DFT results

Task: estimate the DFT (r2SCAN) result for an O atom (bonded to 3 In and 1 Zn; 3.27 Å from the defect) at an O vacancy holding one H (charge +1; as H on metal; the missing O was bonded to 2 In and 1 Ga; nearest metals In at 2.1 Å, In at 2.1 Å, Ga at 2.8 Å, Zn at 3.7 Å and Ga at 3.9 Å) in amorphous In-Ga-Zn oxide (In:Ga:Zn = 2:1:1) (remark: such values missed their lab check; a learned potential made the glass; includes a lasting rearrangement of the glass).
Answer: quadrupole coupling C_Q of ¹⁷O 2.70 MHz and field-gradient asymmetry η 0.39

Q: What does ωB97X-D3(BJ) give for the transition state of the gas-phase reaction Hf(N(CH3)2)3Cp + Si(NH2)4 → Hf(NHSi(NH2)3)(N(CH3)2)3 + CpH (singlet path; second reactant: a molecular model of an amino group; surface modeled: silicon nitride) (remark: another of the model's groups binds in the highest saddle, which may lie too low)?
A: The H-C distance (forming bond) is 1.36 Å and the H-C Mayer bond order (forming bond) is 0.55.

Q: What does PBE0-D3(BJ) on r2SCAN+rVV10 geometries give for the reaction Si-N + HBr → Si-Br + H-N of one molecule with one Si-N bond in hydrogenated silicon nitride glass (SiN:H, H atomic fraction 20%) represented by Si44N62H26 (single typical site: bond length 1.74 Å, Si under attack with 4 N neighbors, departing N with 3 Si neighbors and angles to the bond of 116° and 126°) (remark: the glass is a bond-switching model)?
A: The theoretical gap of the cell at Γ (before the molecule comes) is 6.01 eV.

Q: What does scalar-relativistic CCSD(T) give for the niobium–indium neutral-atom pair in isolation (vs. E_cm, classical scattering on the repulsive part of V(r), lowest state found) (remark: not checked against measurements; less sure, as one determinant describes the pair poorly)?
A: The momentum-transfer cross section (at 100 eV) is 5.25 Å², the momentum-transfer cross section (at 300 eV) is 3.27 Å², the momentum-transfer cross section (at 1000 eV) is 1.85 Å² and the momentum-transfer cross section (at 3000 eV) is 0.996 Å².

Task: estimate the rev-vdW-DF2//r2SCAN+rVV10 result for the reaction YH* + 2 F* → Y vacancy + YHF2(g) at a top Y atom (originally bonded to 8 F) on YF3(010) (simulation cell with a 1.66 nm² cross-section parallel to the surface) (remark: not checked against measurements).
Answer: desorption energy of the etch product 5.57 eV

Task: estimate the rev-vdW-DF2 result for the band of the symmetric N-H stretch of hydrogen-bonded NH2 bonded to Si (one mode per cell) at the reacting site before the step N-MoF5* + NH3 → N-MoF4(NH2)* + HF (earlier: MoF6 binds at N-H and loses F as HF; one surface proton had also moved) on β-Si3N4(0001) with 6.0 NH2 and 6.0 NH per nm² (1.5 nm² cell) (remark: not checked against measurements).
Answer: infrared intensity (per cell, field normal to the surface) 2.5 km/mol

Task: estimate the LAK on r2SCAN geometries result for a Zn atom (bonded to 4 O; to 5 O without the defect; 2.53 Å from the defect) at an O vacancy (charge 0; the missing O was bonded to 2 Ga and 2 Zn; nearest metals Ga at 1.4 Å, Ga at 1.6 Å, Zn at 2.1 Å, Zn at 2.5 Å and Zn at 3.3 Å) in a-InGaZnO (In:Ga:Zn = 1:3:6) (remark: such values missed their lab check; a learned potential made the glass).
Answer: quadrupole coupling C_Q of ⁶⁷Zn 39.6 MHz

Task: estimate the ωB97M-V//ωB97X-D3(BJ) result for the gas-phase bond fission of CoI3 yielding CoI2 + I (remark: not checked against measurements; unsure, as CCSD(T) disagrees).
Answer: bond dissociation energy at 0 K 0.50 eV

Q: What does DFT (r2SCAN) give for one extra H2O molecule (intact or dissociated into two OH groups) in amorphous In-Ga-Zn-O (In:Ga:Zn = 4:2:3) (sites beside voids, averaged) (remark: a learned potential made the glass; not checked against measurements, and a related check on crystals missed)?
A: The energy as two hydroxyls less that as the whole molecule is -0.60 eV.

Task: estimate the harmonic transition-state theory on RPBE//rev-vdW-DF2 result for the dissociation step *SiCl2CH3 → *CH3 + *SiCl2 on the (0001) facet of Co.
Answer: log10 of the forward rate constant in s⁻¹ (200 °C) 2.8, log10 of the forward rate constant in s⁻¹ (300 °C) 4.4, log10 of the forward rate constant in s⁻¹ (400 °C) 5.6 and log10 of the backward rate constant in s⁻¹ (300 °C, per site at unit coverages) 6.8

Q: What does r2SCAN+rVV10 give for HfCl4 adsorbed on a full inhibitor layer of pyridine (bound by pyridine → C5H4N* + H*; 3.8 per nm²) on bare TiSi2 (C54) (001) (cell footprint 1.57 nm²) (remark: not checked against measurements; the slab has a lower form)?
A: The molecular adsorption energy (negative if bound) is -0.64 eV.

Task: estimate the HSE06 (partly with r2SCAN force constants) + T-matrix and Boltzmann transport result for the point defect Bi_{Zn} in wurtzite ZnO (charge state +1, free-carrier scattering neglected, defect concentration 1 × 10²⁰ cm⁻³, directionally averaged) (remark: the same calculation in r2SCAN missed its lab check on dopants that give free carriers; the defect's scattering is probably a little low).
Answer: reduction of the lattice thermal conductivity at 300 K 55 % and added thermal resistivity at 300 K 22 m K/kW

Task: estimate the harmonic transition-state theory on optB88-vdW//rev-vdW-DF2 result for the elementary step CH3C(CH)NC(CH3)(O)NC(CH2)CH2* + * → CH3C(CH)NC(CH3)NC(CH2)CH2* + O* on Cu(111) (remark: the same calculation in rev-vdW-DF2 missed its lab check on barriers).
Answer: log10 of the forward rate constant in s⁻¹ (200 °C) 9.8, log10 of the forward rate constant in s⁻¹ (300 °C) 10.4, log10 of the forward rate constant in s⁻¹ (400 °C) 10.8 and log10 of the backward rate constant in s⁻¹ (300 °C, per site at unit coverages) 3.6

Q: What does hybrid DFT (HSE06) give for wurtzite-phase Zn0.67Mg0.33O in which selenium occupies 8.33% of the anion positions (0 GPa, Zn32Mg16O44Se4 quasirandom supercell, single configuration) (remark: not checked against measurements)?
A: The longitudinal sound speed along c at open circuit is 6.59 km/s.

Task: estimate the r2SCAN+rVV10//rev-vdW-DF2 result for the surface dissociation step CH3CH(CH3)CH3* + * → CH3CH(CH2)CH3* + H* on Al/Rh-terminated RhAl(110) (remark: not checked against measurements).
Answer: reaction energy (each species adsorbed separately) 0.35 eV

Q: What does RPBE//rev-vdW-DF2 give for loss of one H atom from adsorbed SiHI3 to the surface, forming SiI3* and H*, on Si-terminated CoSi2(111) (remark: the saddle is mainly another motion than the bond's breaking; the reactant is unbound in this method, so this means little)?
A: The activation barrier from the adsorbed reactant is 0.44 eV.

Task: estimate the HISS result for substitutional N at the O site in low-density amorphous InGaZnO4 (ρ = 4.75 g/cm³) (oxygen position formerly bound to one gallium (1.86 Å) and three zinc atoms (1.96, 2.00, 2.07 Å)) (remark: a learned potential made the glass; not checked against measurements, and a related check on crystals missed; one site in one model).
Answer: transition level below conduction band (+1/-1) 1.65 eV and transition level above valence band (+1/-1) 1.39 eV

Q: What does harmonic transition-state theory on optB88-vdW//rev-vdW-DF2 give for the Langmuir–Hinshelwood step Al(CH3)3* + MoOCl3* → Al(CH3)3Cl* + MoOCl2* on Mo(110) (remark: the same calculation in rev-vdW-DF2 missed its lab check on barriers; a pose with a barely broken bond is lower; only an estimate, as no saddle converged)?
A: The log10 of the backward rate constant in s⁻¹ (300 °C, per site at unit coverages) is 8.1.

Q: What does HSE06 on r2SCAN+rVV10 geometries give for the 180° wall between polar domains on the (21-30) plane of wurtzite AgI (array of kinks spaced 2.5 cells apart on an IDB*, wall moves as the kinks move) (remark: not checked against measurements; a lower form on the path isn't counted)?
A: The wall energy is 85.5 mJ/m².

Task: estimate the DD-r2SCAN result for Co on Si's site in 4H-SiC [P63mc] (on the hexagonal site of Si, net spin 0 μB at charge +1 and 1 μB at charge 0) (remark: a lower electronic state was found; such values missed their lab check).
Answer: emission width at 0 K (electron capture at charge +1) 0.42 eV

Q: What does PW6B95-D3(BJ)//ωB97X-D3(BJ) give for the gas-phase reaction Al(CH3CH(CH3)O)(CH3)2 + SiH(OSiH3)3 → AlH(CH3CH(CH3)O)(CH3) + Si(CH3)(OSiH3)3 (second reactant: a molecular model of a hydride; surface modeled: silica) (remark: not checked against measurements)?
A: The activation enthalpy at 298 K (from separated reactants, singlet path) is 72.2 kJ/mol.

Q: What does ωB97X-D3(BJ) give for the reactant-side complex (gas-phase silylation, NiCl2 + SiH4 → Ni(SiH3)Cl + HCl) (S = 1)?
A: The Ni-Cl distance (bond that the reaction breaks) is 2.11 Å, the Ni-Cl Mayer bond order (bond that the reaction breaks) is 1.04, the H-Si distance (bond that the reaction breaks) is 1.53 Å, the H-Si Mayer bond order (bond that the reaction breaks) is 0.68, the Ni-Si distance (bond that the reaction forms) is 2.74 Å and the Ni-Si Mayer bond order (bond that the reaction forms) is 0.24.

Task: estimate the hybrid DFT (HSE06) result for free-standing 1T-HfSe2 monolayer with Nb at the Hf site.
Answer: most stable charge with Fermi level in mid gap 0.00 e, highest stable charge 1 e and lowest stable charge -1 e

Task: estimate the r2SCAN+rVV10 result for a free-standing (100) film of 8 cation layers cut from non-polar orthorhombic (Pbcn) ZrO2 (indexed on a 5.0 × 5.6 × 5.2 Å cell, bare) (remark: not checked against measurements; the Pbcn crystal isn't quite a minimum; it may have no barrier to the lower form; only metastable; the k-mesh can miss a band edge).
Answer: ionisation energy (mean of both faces) 7.28 eV, electron affinity (mean of both faces) 3.39 eV and theoretical band gap (counting any surface states) 3.89 eV

Task: estimate the PBE0-D3(BJ)//ωB97X-D3(BJ) result for the gas-phase dissociative electron attachment e⁻ + GeMe3(NSi2H6) → GeMe3⁻ + NSi2H6 (remark: not checked against measurements).
Answer: thermochemical threshold energy at 0 K 2.95 eV

Task: estimate the PBE0-D3(BJ) result for the gas-phase reaction Rh2Cl2(CO)4 → Rh2Cl2(CO)3 + CO (remark: not checked against measurements).
Answer: reaction enthalpy at 298 K 218.6 kJ/mol and reaction entropy at 298 K and 1 bar 166 J/(mol K)

Task: estimate the RPBE//r2SCAN+rVV10 result for the reaction Cl(g) → Cl(surface) on Cl/AlN(10-10) with 2.2 Cl atoms nm⁻² adsorbed on the originally clean surface (simulation cell with a 0.93 nm² cross-section parallel to the surface) (remark: not checked against measurements).
Answer: mean reaction energy (from zero up to this coverage) -2.69 eV

Q: What does DFT (r2SCAN) give for an O atom (bonded to 1 In, 1 Ga and 2 Zn at 1.87 to 2.18 Å) in a-InGaZnO (In:Ga:Zn = 2:1:3) (no defects, quench #1) (remark: such values missed their lab check; a learned potential made the glass)?
A: The quadrupole coupling C_Q of ¹⁷O is 2.04 MHz and the field-gradient asymmetry η is 0.66.

Task: estimate the DFT (r2SCAN) result for interstitial Ni diffusion in TaC [Fm-3m].
Answer: Bader charge of Ni (in the lowest state) 0.02 e, magnetic moment of Ni (in the lowest state) 0.0 μB, relaxation volume (in the lowest state) 14.9 Å³, shortest Ni-C distance (in the lowest state) 1.95 Å and shortest Ni-Ta distance (in the lowest state) 2.27 Å

Task: estimate the ωB97M-V/C-PCM//B3LYP-D4 result for Si(OH)3–N(CH3)2 + H2O (aqueous Si–N cleavage assisted by H3PO4, SiCN cluster model) (3 additional explicit water molecules, 1 M etchant, associative mechanism) (remark: this method missed its lab check; ωB97M-V's Si-N barriers are far below those from measured etch rates).
Answer: Gibbs energy barrier at 25 °C (largest rise from the reactants or any minimum reached first, even off the path) 37.3 kJ/mol and log10 of the Eyring rate per bond in s⁻¹ (25 °C, 1 mol/L of etchant) 6.3

Task: estimate the LDA on rescaled PBEsol geometries result for the (11-24) Ti surface [P63/mmc] (unreconstructed (0001) vicinal) (remark: not checked against measurements).
Answer: surface energy 2.38 J/m²
Measurements on Ti (Im-3m) find a mean surface energy of 1.7 J/m² (high temperature, near melting point).

Q: What does r2SCAN on HSE06 geometries give for P on Si's site next to interstitial H in Si2N2O [Cmc21] (charge +1, spin 1/2, about C1 symmetry, nucleus: P with 1 O at 1.55 Å and 3 N at 1.64 Å, part of the defect, 3.09 Å from the atom with the most spin) (remark: this charge is never the stable one; the isotropic part lacks core polarization)?
A: The isotropic ³¹P hyperfine coupling a is 0.14 MHz and the axial ³¹P hyperfine coupling b (A∥ = a + 2b) is 1.26 MHz.